[r2SCAN, Reuss's bound at 300 K] tetragonal Sr2Zn5Ga3 (P4mm): B_R (300 K, r2SCAN) = 55.0 GPa